Relaxed structures from a DFT study of interstitial O near the interface of amorphous Al2O3 on amorphous In3GaZn2O8

They can include metastable forms and reference structures, such as a clean host or a free molecule. Learned potentials proposed many of the starting structures, and made any amorphous part.

A periodic cell (Al52Ga10In30O159Zn20, charge -2), relaxed in r2SCAN:
271
Lattice="11 0 0 0 11 0 0 0 26.1985" pbc="T T T"
O 0.405 10.117 0.197
In 8.32 3.486 0.301
O 7.553 9.423 0.259
In 2.553 3.737 0.594
O 5.594 7.092 0.609
Zn 6.923 0.184 0.838
Zn 3.597 0.368 0.785
Ga 5.752 5.202 1.044
O 9.286 5.168 0.973
O 5.973 3.157 1.138
In 3.52 7.444 1.107
In 9.419 9.136 1.125
O 1.371 7.764 1.184
O 3.87 5.197 1.407
In 0.134 6.057 1.443
Zn 0.048 2.472 1.592
O 9.179 2.261 1.714
O 3.304 9.695 1.735
O 3.302 2.063 1.911
Zn 1.366 9.752 1.961
O 1.056 4 2.275
O 9.451 7.488 2.425
O 5.856 0.108 2.453
O 0.873 0.839 2.563
O 8.858 10.552 2.578
O 6.559 5.608 2.743
Zn 8.484 5.705 2.671
In 5.34 2.122 2.805
O 3.978 7.272 3.163
Zn 4.135 5.189 3.409
Ga 10.342 0.137 3.505
Ga 2.347 1.591 3.478
Zn 8.866 2.756 3.535
O 0.595 6.542 3.616
O 0.246 9.475 3.616
In 4.312 9.494 3.571
O 7.166 1.983 3.947
O 9.457 4.529 4.014
Ga 10.196 7.742 4.138
O 4.734 3.541 4.194
O 6.182 8.941 4.203
In 7.283 10.73 4.195
O 3.577 0.424 4.264
In 0.666 4.461 4.317
Zn 2.344 7.153 4.294
O 10.036 1.531 4.61
In 6.443 6.897 4.559
O 2.682 5.317 4.813
O 1.786 2.619 4.898
O 8.549 7.166 5.032
O 2.964 8.764 5.199
Zn 1.19 9.519 5.37
In 6.319 2.907 5.639
O 8.852 10.204 5.607
O 6.865 5.024 5.68
O 10.86 8.133 5.887
O 6.342 0.531 6.001
Zn 4.31 0.549 6.058
In 8.979 5.014 6.072
In 3.143 3.967 6.238
O 5.158 6.955 6.241
O 0.142 4.91 6.294
In 9.209 1.079 6.517
Zn 1.201 1.655 6.553
O 4.507 2.429 6.615
O 8.139 2.983 6.742
O 1.144 10.721 6.835
In 8.888 8.449 6.89
Zn 0.399 6.626 7.089
In 3.922 8.294 7.129
Zn 5.887 5.539 7.327
O 10.627 2.141 7.487
O 9.377 6.447 7.647
O 4.308 10.332 7.587
O 2.133 2.906 7.764
O 1.821 7.827 7.833
O 7.173 8.774 8.037
In 6.45 10.8 8.025
O 4.172 4.789 8.064
Ga 0.937 9.529 8.201
O 8.388 0.603 8.414
In 4.007 2.59 8.719
O 10.186 9.148 8.702
O 5.96 1.784 8.913
In 7.792 2.836 8.858
O 6.83 4.869 8.906
In 0.39 3.114 9.131
O 4.412 8.072 9.233
Zn 8.633 5.652 9.257
O 9.45 3.918 9.71
Zn 2.249 7.599 9.811
O 1.801 9.698 9.827
O 3.272 1.074 9.925
In 3.959 10.127 9.878
In 4.76 5.304 10.05
In 6.583 8.253 10.031
O 6.078 10.306 10.168
In 9.239 0.193 10.27
O 10.901 1.381 10.318
Ga 10.122 8.123 10.3
O 1.804 3.923 10.41
O 8.487 7.23 10.402
O 0.486 6.958 10.506
Zn 1.55 0.518 10.665
O 4.574 3.329 10.712
Zn 5.942 1.712 10.925
O 7.951 1.796 10.869
O 3.179 6.449 11.057
O 5.993 6.509 11.181
O 9.742 9.553 11.464
Ga 2.936 2.982 11.61
In 9.237 3.072 11.885
In 1.385 5.552 11.924
O 3.715 9.601 12.009
Zn 7.858 6.386 12.143
O 2.108 1.469 12.295
In 4.489 7.548 12.339
O 10.831 4.182 12.429
O 6.283 8.665 12.548
O 7.931 4.554 12.636
O 5.418 1.313 12.704
Zn 5.47 10.414 12.787
O 2.926 4.314 12.862
O 9.977 1.486 13.181
Ga 9.909 8.937 13.27
Ga 0.783 1.567 13.542
O 8.664 7.55 13.46
O 0.627 8.444 13.493
In 2.431 9.595 13.704
O 0.841 5.955 13.997
O 3.467 7.619 14.059
Ga 6.012 2.095 14.24
Al 10.964 4.472 14.156
O 5.75 3.93 14.282
Al 7.617 4.297 14.366
Zn 3.92 4.505 14.389
O 1.04 0.063 14.545
In 7.13 8.546 14.536
O 7.797 2.48 14.561
O 0.936 3.058 14.641
O 9.233 9.921 14.681
O 6.277 10.448 14.66
O 9.464 4.697 15.053
Al 0.832 7.404 15.094
In 9.18 1.029 15.159
O 3.498 10.643 15.285
O 7.285 5.769 15.397
O 2.01 8.765 15.711
O 5.331 1.601 15.921
Al 3.445 7.482 15.892
O 10.22 7.505 15.915
O 5.537 7.713 15.918
Al 5.093 10.832 15.88
O 4.076 5.704 15.962
Al 8.968 6.214 16.031
O 3.049 3.419 16.241
Al 1.779 10.548 16.166
Al 1.175 2.6 16.347
O 1.849 6.528 16.295
Al 5.786 5.883 16.412
Al 9.519 9.348 16.427
O 10.386 2.124 16.529
O 8.014 8.301 16.562
Al 2.424 4.999 16.784
Al 4.593 2.841 16.937
O 8.52 10.943 16.936
O 1.915 1.16 16.959
O 0.134 9.971 17.002
O 0.699 4.166 17.171
O 5.768 4.156 17.241
Al 9.808 3.557 17.38
Al 6.457 8.329 17.42
O 5.345 9.864 17.371
O 8.872 5.123 17.537
O 8.07 2.726 17.752
O 3.747 7.741 17.833
O 6.555 6.455 17.965
Al 7.309 4.302 18.089
Al 8.033 1.022 18.239
O 2.558 10.251 18.196
O 4.212 1.985 18.413
Al 4.014 9.364 18.406
O 2.594 5.194 18.539
Al 0.766 9.639 18.62
Al 2.521 1.124 18.706
Al 2.621 6.907 18.907
O 6.536 0.544 19.142
O 1.458 2.526 19.076
Al 1.095 4.306 19.114
O 1.274 7.998 19.118
O 10.167 3.454 19.214
O 6.812 8.59 19.19
O 10.109 9.071 19.319
O 9.318 0.9 19.492
O 0.029 5.72 19.471
Al 10.876 1.83 19.645
Al 7.189 6.848 19.61
O 0.751 0.152 19.662
O 7.492 4.662 19.844
Al 5.106 1.49 19.881
Al 10.647 7.424 19.901
Al 9.411 5.016 19.969
O 8.888 6.783 20.034
O 4.531 9.333 20.165
Al 6.416 10.003 20.256
Al 9.501 10.346 20.316
O 3.407 0.828 20.372
O 3.388 6.806 20.522
O 5.92 6.386 20.806
O 5.881 2.819 20.906
O 1.774 4.349 20.965
O 7.981 10.15 21.107
Al 6.126 4.636 21.233
Al 4.814 7.756 21.267
O 5.598 0.336 21.39
O 0.376 1.866 21.406
Al 0.927 0.152 21.512
Al 3.8 10.467 21.493
Al 2.942 5.506 21.62
O 0.177 7.389 21.619
O 2.088 9.822 21.614
O 9.773 4.651 21.706
O 10.401 10.355 21.818
O 6.17 8.713 21.991
Al 1.379 3.072 22.106
Al 6.434 1.705 22.222
O 4.36 4.563 22.162
Al 1.713 8.131 22.404
Al 0.179 5.726 22.536
O 3.646 8.249 22.59
O 8.124 2.125 22.689
Al 7.57 9.456 22.66
O 7.159 4.764 22.777
O 1.948 6.313 22.83
Al 8.724 3.858 22.884
O 2.789 2.364 22.967
O 0.706 4.047 23.344
O 3.983 10.884 23.326
O 1.011 0.379 23.515
Al 4.141 3.39 23.479
O 8.996 8.825 23.513
Al 10.463 9.946 23.501
O 5.582 2.355 23.658
O 7.049 10.93 23.654
Al 2.655 0.851 23.903
O 0.756 8.757 23.892
O 10.161 5.939 23.982
O 5.024 6.365 24.083
Al 8.344 1.178 24.223
Al 6.571 5.681 24.206
Al 4.14 7.823 24.207
Al 5.396 10.708 24.38
O 9.283 3.509 24.545
Al 9.316 7.34 24.492
O 9.796 0.264 24.603
O 7.596 7.018 24.838
O 5.381 9.008 24.832
Al 10.97 4.106 24.916
O 4.012 3.38 25.263
Al 0.502 0.702 25.362
O 2.833 8.021 25.361
O 6.588 4.525 25.548
O 2.338 0.78 25.596
O 7.445 1.727 25.647
Al 5.68 2.564 25.581
Al 1.038 8.421 25.657
O 5.178 0.721 25.826
O 0.356 2.449 25.823
Al 6.572 8.129 25.817
O 10.261 7.828 25.891
O 1.06 5.031 25.988

A periodic cell (Al52Ga10In30O159Zn20, charge -1, net moment 1 μB), relaxed in r2SCAN:
271
Lattice="11 0 0 0 11 0 0 0 26.1985" pbc="T T T"
O 0.359 10.052 0.205
O 7.55 9.452 0.254
In 8.268 3.504 0.38
In 2.57 3.729 0.639
O 5.559 7.143 0.642
Zn 6.952 0.224 0.81
Zn 3.635 0.327 0.784
O 9.232 5.175 1.012
Ga 5.744 5.249 1.051
In 3.483 7.44 1.108
In 9.411 9.1 1.087
O 5.99 3.182 1.152
O 1.33 7.717 1.164
O 3.865 5.202 1.421
In 0.102 6.013 1.422
Zn 0.065 2.4 1.624
O 9.195 2.235 1.712
O 3.29 9.663 1.744
O 3.308 2.029 1.916
Zn 1.355 9.716 1.956
O 1.052 3.962 2.268
O 5.864 0.104 2.426
O 9.458 7.479 2.407
O 0.879 0.783 2.575
O 8.866 10.517 2.571
Zn 8.469 5.715 2.723
In 5.349 2.113 2.796
O 6.537 5.619 2.762
O 3.95 7.254 3.169
Zn 4.149 5.182 3.428
Ga 10.334 0.086 3.522
Ga 2.357 1.543 3.479
Zn 8.882 2.724 3.535
O 0.586 6.498 3.609
O 0.252 9.43 3.62
In 4.299 9.451 3.576
O 7.176 1.964 3.942
O 9.456 4.499 4.021
Ga 10.209 7.72 4.117
O 4.738 3.519 4.199
O 6.17 8.922 4.217
In 7.28 10.703 4.16
O 3.573 0.376 4.274
In 0.668 4.424 4.315
Zn 2.325 7.114 4.292
O 10.057 1.505 4.609
In 6.437 6.882 4.582
O 2.674 5.282 4.823
O 1.793 2.58 4.894
O 8.559 7.129 5.007
O 2.947 8.723 5.208
Zn 1.186 9.496 5.366
In 6.324 2.883 5.632
O 8.868 10.176 5.57
O 6.874 4.999 5.699
O 10.867 8.091 5.887
O 6.349 0.503 5.983
Zn 4.316 0.523 6.054
In 8.984 4.976 6.075
In 3.144 3.922 6.236
O 5.123 6.892 6.232
O 0.143 4.854 6.3
In 9.199 1.046 6.497
Zn 1.192 1.614 6.538
O 4.521 2.398 6.623
O 8.136 2.948 6.754
In 8.908 8.411 6.847
O 1.131 10.679 6.839
Zn 0.409 6.571 7.076
In 3.894 8.248 7.108
Zn 5.868 5.489 7.331
O 10.623 2.076 7.495
O 9.384 6.415 7.649
O 4.302 10.295 7.585
O 2.136 2.848 7.762
O 1.799 7.767 7.857
O 7.152 8.717 7.911
In 6.453 10.761 7.989
O 4.175 4.739 8.095
Ga 0.926 9.475 8.192
O 8.387 0.547 8.397
In 4.014 2.566 8.725
O 10.175 9.128 8.744
O 5.965 1.727 8.917
In 7.792 2.788 8.861
O 6.826 4.859 8.939
In 0.39 3.043 9.128
O 4.396 7.997 9.191
Zn 8.655 5.609 9.258
O 9.447 3.866 9.716
Zn 2.284 7.546 9.833
In 6.565 8.152 9.85
O 1.816 9.667 9.795
In 3.972 10.095 9.838
O 3.299 1.068 9.992
In 4.807 5.26 10.085
O 6.103 10.191 10.117
In 9.263 0.107 10.227
O 10.892 1.332 10.344
Ga 10.155 8.074 10.326
O 1.824 3.801 10.416
O 8.5 7.221 10.382
O 0.528 6.929 10.604
Zn 1.541 0.448 10.655
O 4.618 3.286 10.726
Zn 5.955 1.641 10.916
O 7.96 1.709 10.869
O 3.209 6.369 11.083
O 6.013 6.571 11.194
O 9.878 9.528 11.507
Ga 2.982 2.828 11.597
In 9.21 3.002 11.888
In 1.421 5.392 11.896
O 3.663 9.508 11.899
Zn 7.871 6.411 12.138
O 2.081 1.353 12.313
O 10.814 4.092 12.432
In 4.49 7.538 12.358
O 7.945 4.564 12.615
O 5.38 1.294 12.693
O 6.178 8.711 12.797
O 2.917 4.17 12.857
Zn 5.343 10.417 12.91
O 9.952 1.433 13.263
Ga 9.947 8.945 13.304
O 8.687 7.589 13.44
Ga 0.765 1.495 13.564
In 2.439 9.55 13.621
O 0.645 8.408 13.733
O 3.36 7.612 14.036
O 0.872 5.76 14.052
Ga 5.963 2.117 14.216
O 5.71 3.959 14.235
Al 10.922 4.318 14.165
Al 7.565 4.306 14.328
Zn 3.872 4.503 14.388
O 7.742 2.509 14.544
O 1.203 0 14.555
In 7.221 8.658 14.586
O 4.131 10.473 14.586
O 0.95 2.966 14.654
O 9.369 9.898 14.768
O 6.727 10.733 14.826
Al 0.669 7.176 15.036
O 9.434 4.612 15.075
In 9.018 0.997 15.194
O 7.263 5.776 15.372
Al 5.306 10.885 15.843
O 5.177 1.653 15.877
O 4.043 5.785 15.927
O 10.164 7.379 15.949
Al 3.604 7.622 15.86
O 5.536 7.765 15.898
O 2.832 9.328 15.904
Al 8.923 6.12 16.044
Al 1.644 10.623 16.241
O 2.996 3.556 16.262
O 1.898 6.889 16.256
Al 1.219 2.665 16.394
Al 5.77 5.907 16.401
Al 9.521 9.343 16.519
O 10.429 2.095 16.558
O 7.989 8.363 16.593
Al 2.357 5.207 16.704
O 2.075 1.194 16.874
Al 4.529 2.914 16.935
O 0.24 9.824 17
O 8.63 10.933 17.047
O 0.66 4.303 17.053
O 5.747 4.191 17.204
Al 9.782 3.552 17.32
O 5.326 9.927 17.33
Al 6.421 8.348 17.438
O 8.824 5.104 17.547
O 8.042 2.713 17.699
O 6.526 6.498 17.942
O 3.817 7.782 17.901
Al 7.274 4.274 18.09
Al 8.029 1.041 18.285
O 4.23 2.081 18.44
Al 3.999 9.438 18.393
O 2.538 10.352 18.352
O 2.531 5.305 18.463
Al 2.59 1.209 18.713
Al 0.798 9.663 18.712
O 1.418 2.557 18.917
Al 2.663 6.974 18.954
O 6.506 0.581 19.116
O 10.173 3.495 19.14
Al 1.072 4.37 19.066
O 1.293 8.03 19.177
O 6.761 8.62 19.191
O 10.094 9.105 19.281
O 0.005 5.768 19.429
O 9.271 0.986 19.55
Al 10.853 1.877 19.626
Al 7.155 6.873 19.6
O 0.63 0.175 19.694
O 7.46 4.69 19.821
Al 5.126 1.566 19.924
Al 9.386 5.044 19.899
Al 10.612 7.454 19.889
O 8.861 6.811 19.982
O 4.51 9.4 20.166
Al 6.392 10.046 20.255
Al 9.519 10.401 20.306
O 3.391 0.945 20.398
O 3.398 6.816 20.552
O 5.918 6.43 20.828
O 1.8 4.353 20.916
O 5.901 2.867 20.952
O 7.979 10.162 21.063
Al 6.135 4.675 21.27
Al 4.801 7.804 21.287
O 5.604 0.401 21.369
O 0.404 1.926 21.363
Al 3.784 10.545 21.472
Al 0.895 0.204 21.555
O 9.799 4.654 21.6
Al 2.918 5.53 21.645
O 0.11 7.448 21.612
O 2.071 9.874 21.592
O 10.368 10.397 21.84
O 6.131 8.792 22.008
Al 1.373 3.125 22.103
O 4.345 4.609 22.197
Al 6.497 1.728 22.277
Al 1.673 8.172 22.388
Al 0.078 5.766 22.494
O 3.593 8.258 22.597
Al 7.537 9.56 22.647
O 8.158 2.289 22.693
O 7.161 4.861 22.807
O 1.847 6.324 22.806
O 2.761 2.433 23.017
Al 8.805 4.093 22.962
O 0.615 4.068 23.335
O 3.993 10.939 23.291
O 1.021 0.439 23.491
Al 4.141 3.428 23.505
O 8.922 8.863 23.518
Al 10.383 9.945 23.504
O 7.043 0.072 23.586
O 5.583 2.406 23.678
O 9.787 5.874 23.759
Al 2.665 0.88 23.903
O 0.717 8.794 23.879
O 4.964 6.408 24.124
Al 8.496 1.447 24.247
Al 6.517 5.736 24.228
Al 4.112 7.887 24.216
Al 5.415 10.78 24.348
Al 9.204 7.341 24.447
O 9.809 0.298 24.606
O 9.325 3.359 24.6
O 5.354 9.08 24.834
O 7.515 7.071 24.874
Al 0.052 3.846 24.963
O 3.998 3.386 25.294
Al 0.536 0.601 25.357
O 2.793 8.031 25.36
O 2.361 0.628 25.583
Al 5.68 2.586 25.585
O 6.57 4.569 25.563
Al 1.002 8.387 25.634
O 7.449 1.769 25.658
O 5.185 0.755 25.822
O 10.239 7.749 25.812
Al 6.518 8.189 25.839
O 0.451 2.327 25.862
O 1.005 4.946 25.971

A periodic cell (Al52Ga10In30O159Zn20, net moment 2 μB), relaxed in r2SCAN:
271
Lattice="11 0 0 0 11 0 0 0 26.1985" pbc="T T T"
O 0.352 10.054 0.21
O 7.545 9.454 0.26
In 8.268 3.501 0.386
In 2.569 3.738 0.64
O 5.561 7.144 0.649
Zn 6.94 0.224 0.808
Zn 3.626 0.332 0.783
O 9.229 5.173 1.021
Ga 5.745 5.25 1.053
In 3.485 7.443 1.109
In 9.409 9.106 1.082
O 5.991 3.186 1.162
O 1.333 7.722 1.169
O 3.867 5.206 1.429
In 0.095 6.025 1.415
Zn 0.068 2.409 1.619
O 9.201 2.231 1.716
O 3.292 9.668 1.745
O 3.316 2.034 1.921
Zn 1.356 9.712 1.955
O 1.057 3.963 2.274
O 5.867 0.103 2.44
O 9.454 7.486 2.409
O 0.884 0.787 2.571
O 8.869 10.516 2.578
Zn 8.466 5.721 2.724
In 5.35 2.118 2.804
O 6.532 5.619 2.776
O 3.956 7.264 3.175
Zn 4.152 5.188 3.427
Ga 10.342 0.093 3.51
Ga 2.36 1.541 3.473
Zn 8.892 2.727 3.533
O 0.587 6.506 3.611
O 0.257 9.436 3.626
In 4.304 9.46 3.57
O 7.183 1.971 3.942
O 9.459 4.502 4.023
Ga 10.212 7.73 4.112
O 4.734 3.523 4.223
In 7.285 10.701 4.15
O 3.578 0.382 4.279
In 0.671 4.435 4.312
Zn 2.327 7.124 4.286
O 6.161 8.929 4.253
O 10.07 1.503 4.614
In 6.433 6.884 4.582
O 2.675 5.29 4.824
O 1.804 2.58 4.894
O 8.559 7.124 5.009
O 2.946 8.733 5.213
Zn 1.186 9.505 5.372
In 6.343 2.88 5.635
O 8.868 10.168 5.568
O 6.877 4.996 5.718
O 10.87 8.095 5.888
Zn 4.337 0.519 6.048
O 6.373 0.515 5.988
In 8.991 4.992 6.066
In 3.176 3.9 6.194
O 5.118 6.877 6.24
O 0.146 4.851 6.304
In 9.195 1.035 6.482
Zn 1.194 1.622 6.519
O 4.541 2.389 6.637
O 8.163 2.951 6.761
In 8.913 8.408 6.837
O 1.105 10.697 6.847
Zn 0.421 6.574 7.064
In 3.9 8.255 7.098
Zn 5.864 5.482 7.336
O 10.628 2.109 7.466
O 9.394 6.422 7.649
O 4.314 10.297 7.585
O 2.137 2.846 7.747
O 1.803 7.778 7.852
O 7.155 8.716 7.899
In 6.466 10.76 7.986
O 4.182 4.724 8.107
Ga 0.934 9.482 8.202
O 8.401 0.558 8.387
In 4.021 2.565 8.724
O 10.182 9.143 8.756
O 5.971 1.721 8.927
In 7.796 2.781 8.861
O 6.829 4.859 8.945
In 0.404 3.063 9.125
Zn 8.667 5.606 9.245
O 4.397 8 9.19
O 9.456 3.862 9.706
Zn 2.3 7.532 9.81
In 6.573 8.143 9.828
O 1.839 9.666 9.804
In 3.993 10.097 9.838
O 3.313 1.069 9.992
In 4.83 5.245 10.095
O 6.123 10.183 10.115
In 9.277 0.096 10.21
O 10.911 1.324 10.294
Ga 10.165 8.071 10.324
O 1.851 3.801 10.405
O 8.51 7.216 10.373
Zn 1.555 0.452 10.644
O 0.543 6.927 10.592
O 4.638 3.272 10.743
Zn 5.965 1.617 10.921
O 7.971 1.696 10.866
O 3.219 6.36 11.076
O 6.021 6.582 11.196
O 9.883 9.53 11.501
Ga 2.994 2.826 11.597
In 9.214 3.001 11.873
In 1.427 5.394 11.885
O 3.714 9.541 11.927
Zn 7.886 6.393 12.114
O 2.093 1.348 12.305
O 10.832 4.076 12.41
In 4.481 7.529 12.35
O 7.937 4.55 12.591
O 5.394 1.271 12.706
O 6.166 8.698 12.825
O 2.917 4.166 12.86
Zn 5.357 10.402 12.988
O 9.974 1.442 13.243
Ga 9.933 8.962 13.297
O 8.679 7.593 13.41
Ga 0.786 1.499 13.561
In 2.421 9.549 13.619
O 0.63 8.414 13.722
O 0.864 5.765 14.026
O 3.359 7.62 14.031
Al 10.929 4.315 14.143
Ga 5.956 2.131 14.221
O 5.712 3.966 14.226
Al 7.572 4.304 14.311
Zn 3.866 4.502 14.397
O 7.742 2.497 14.534
In 7.217 8.573 14.612
O 4.057 10.53 14.608
O 1.178 10.998 14.558
O 0.95 2.967 14.657
O 9.336 9.916 14.753
O 6.632 10.651 14.777
O 9.424 4.609 15.02
Al 0.656 7.175 15.019
In 9.088 1.042 15.18
O 7.264 5.79 15.354
O 5.196 1.651 15.886
O 4.038 5.784 15.926
O 10.137 7.375 15.914
Al 3.592 7.613 15.862
O 5.53 7.759 15.904
O 2.806 9.314 15.894
Al 5.252 10.88 15.861
Al 8.939 6.082 16.023
O 1.883 6.881 16.239
Al 1.635 10.623 16.247
O 2.997 3.556 16.264
Al 1.23 2.673 16.404
Al 5.769 5.902 16.402
Al 9.501 9.363 16.503
O 10.434 2.1 16.562
O 7.973 8.403 16.612
Al 2.345 5.206 16.709
O 2.074 1.193 16.869
Al 4.527 2.91 16.947
O 0.651 4.306 17.049
O 0.212 9.836 16.997
O 8.59 10.972 16.997
O 5.75 4.188 17.195
O 5.307 9.92 17.336
Al 9.785 3.542 17.357
O 8.826 5.09 17.522
Al 6.408 8.345 17.454
O 8.042 2.717 17.711
O 6.532 6.491 17.94
O 3.806 7.776 17.897
Al 7.274 4.281 18.093
Al 8.008 1.047 18.287
O 2.526 10.34 18.327
O 4.221 2.071 18.443
Al 3.986 9.429 18.408
O 2.525 5.305 18.464
Al 2.572 1.196 18.723
Al 0.786 9.662 18.712
O 1.411 2.561 18.904
Al 2.657 6.971 18.963
O 6.497 0.572 19.119
Al 1.077 4.371 19.088
O 10.167 3.49 19.16
O 1.284 8.027 19.168
O 6.75 8.613 19.201
O 10.09 9.108 19.287
O 0 5.763 19.435
O 9.279 0.963 19.522
Al 10.854 1.871 19.63
Al 7.152 6.864 19.609
O 0.657 0.186 19.683
O 7.462 4.695 19.821
Al 5.115 1.56 19.931
Al 9.384 5.044 19.924
Al 10.609 7.452 19.895
O 8.86 6.811 19.986
O 4.498 9.394 20.171
Al 6.38 10.036 20.273
Al 9.501 10.392 20.315
O 3.381 0.933 20.398
O 3.392 6.812 20.557
O 5.911 6.423 20.831
O 1.802 4.347 20.918
O 5.898 2.862 20.952
O 7.967 10.17 21.075
Al 6.125 4.67 21.28
Al 4.797 7.797 21.294
O 5.592 0.398 21.373
O 0.402 1.924 21.363
Al 3.777 10.538 21.482
Al 0.897 0.202 21.553
O 9.797 4.653 21.616
O 0.109 7.445 21.615
O 2.065 9.866 21.593
Al 2.915 5.527 21.653
O 10.368 10.398 21.833
O 6.128 8.793 22
Al 1.37 3.122 22.11
O 4.343 4.605 22.202
Al 6.491 1.723 22.284
Al 1.67 8.17 22.394
Al 0.077 5.767 22.51
O 3.592 8.259 22.6
O 8.153 2.286 22.695
Al 7.531 9.559 22.659
O 7.157 4.859 22.811
O 1.847 6.323 22.812
O 2.758 2.43 23.02
Al 8.796 4.085 22.969
O 0.618 4.069 23.34
O 3.986 10.935 23.298
O 1.015 0.436 23.49
Al 4.137 3.425 23.511
O 8.922 8.866 23.521
Al 10.384 9.95 23.502
O 7.035 0.073 23.59
O 5.579 2.404 23.684
O 9.791 5.874 23.774
Al 2.658 0.879 23.907
O 0.713 8.794 23.882
O 4.964 6.409 24.126
Al 6.516 5.736 24.233
Al 4.111 7.888 24.219
Al 8.493 1.447 24.252
Al 5.408 10.782 24.355
Al 9.205 7.343 24.452
O 9.805 0.299 24.607
O 9.321 3.357 24.603
O 5.354 9.08 24.835
O 7.515 7.072 24.878
Al 0.047 3.851 24.965
O 3.997 3.388 25.3
Al 0.528 0.603 25.36
O 2.792 8.033 25.363
O 2.352 0.629 25.586
Al 5.679 2.59 25.591
O 6.568 4.568 25.568
Al 1.001 8.39 25.636
O 7.445 1.77 25.664
O 5.182 0.756 25.831
O 10.24 7.746 25.821
Al 6.518 8.19 25.842
O 0.448 2.331 25.861
O 1.001 4.949 25.976
